Simulation summary

formula & symmetry & system & theory & remark & result \\
\hline
amorphous SiO$_{2}$ with a surface OH density of 4.1 nm⁻² & - & band of the antisymmetric Si-C stretch of CH3 bonded to Si (mixed with the rock of CH3 bonded to Si; motion of the slab's own bonds; 2 modes per cell) at the reacting site after the step O-H* + SiMe3Cl → O-SiMe3* + HCl, cell area 1.5 nm² & r2SCAN+rVV10 & one small patch, and a learned potential made the glass; the product may have lower forms & mean length of the stretching bonds 1.863 Å; Cartesian force constant between the bond's two atoms (along the bond) 15.1 eV/Å² \\
amorphous In-Zn mixed oxide with a molar In-to-Zn ratio of 1:1 & - & O atom (bonded to 4 In; 3.75 Å from the defect) at an O vacancy (charge 0; the missing O was bonded to 2 In and 2 Zn; nearest metals Zn at 1.7 Å, In at 1.8 Å, In at 2.1 Å, Zn at 2.3 Å and Zn at 3.0 Å) & r²SCAN & not checked against measurements; a learned potential made the glass; with the core hole its sign may differ & initial-state O 1s binding-energy shift (relative to its element's mean in the defect-free film) -0.27 eV; initial-state O 1s binding-energy shift (relative to the same atom without the defect) -0.08 eV \\
OH/H-terminated GaN(10-10) (OH on every top Ga, H on every top N) with 1.0 HCl nm⁻² adsorbed & - & 0.99 nm² surface cell & r2SCAN+rVV10 & a rebuilt layer, which a real surface needn't reach & highest occupied level of the slab's upper half (relative to vacuum) -6.36 eV; lowest unoccupied level of the slab's upper half (relative to vacuum) -3.68 eV \\
Mg substituting for Ir at the Σ5 (310)[001] symmetric tilt grain boundary in CsCl-type IrAl & - & one solute atom per 0.85 nm² & PBEsol & not checked against measurements & Rice-Wang change in the work of separation per solute atom (negative if embrittling) (solute left where the cleavage finds it) -1.42 eV \\
amorphous In-Ga oxide (In:Ga = 3:1) & - & O atom (bonded to 3 In and 1 Ga; 2.92 Å from the defect) at an O vacancy (charge 0; the missing O was bonded to 3 In and 1 Ga; nearest metals Ga at 1.6 Å, In at 2.0 Å, In at 2.3 Å, In at 2.7 Å and Ga at 3.4 Å) & r²SCAN & not checked against measurements; a learned potential made the glass; it may ionize in a larger cell; with the core hole its sign may differ & initial-state O 1s binding-energy shift (relative to its element's mean in the defect-free film) 0.15 eV; initial-state O 1s binding-energy shift (relative to the same atom without the defect) 0.10 eV \\
chlorine substituting for oxygen in amorphous indium gallium zinc oxide (In:Ga:Zn = 1:2:1) & - & - & HSE06 (relaxed in HSE06) & a learned potential made the glass; not checked against measurements; a lower hop is often missed; one hop doesn't show how mobile it is & standard deviation over sites of the lowest single-hop barrier (charge +1, Cl moves to another place) 0.28 eV \\
amorphous In-Ga mixed oxide with a molar In-to-Ga ratio of 1:1 & - & O atom (neighbours Ga at 1.86 Å (which has 4 O), Ga at 1.95 Å (4 O), In at 2.06 Å (6 O); 2.61 Å from the defect) at an O vacancy holding two H (charge 0; as two H on metals; the missing O was bonded to 2 In and 1 Ga; nearest metals Ga at 1.7 Å, In at 2.2 Å, In at 2.2 Å, In at 3.6 Å and Ga at 3.7 Å) & r²SCAN & not checked against measurements; a learned potential made the glass; with the core hole its sign may differ & initial-state O 1s binding-energy shift (relative to its element's mean in the defect-free film) -0.30 eV; initial-state O 1s binding-energy shift (relative to the same atom without the defect) -0.32 eV \\
Cu-Al compound CuAl$_{2}$ & I4/mcm & F atoms randomly occupying interstitial sites, concentration of 2.9 per 100 host sites, no thermal vibrations, isotropic average & PBEsol + Kubo-Greenwood & not checked against measurements; over 15% unsure, as the sampled cells differ & residual resistivity 11.5 μΩ cm; residual resistivity per defect concentration 4.0 μΩ cm per % of sites \\